Calculated properties

crystal, case, method, remark, mean effective coordination number of Ce, mean bond length of Ce [Å], mean Bader charge of Ce [e], mean change in the bond vectors far from the dopants [Å]
"m-ZrO2 (001) slab in vacuum (P21/c, 6 cation layers)", "bare 2×1 supercell of 54 Å² with 1 Ce substituting for Zr, dopants at mid-film", r2SCAN+rVV10, not checked against measurements, 6.7, 2.285, 2.39, 0.07
a free-standing (-111) film of 6 cation layers cut from monoclinic (P21/c) Hf0.5Zr0.5O2, "Hf and Zr in alternate planes, bare, doped with 1 Ce for Hf per 44 Å² cell, dopants in the outermost cation layer", r2SCAN+rVV10, not checked against measurements, 5.3, 2.226, 2.37, 0.00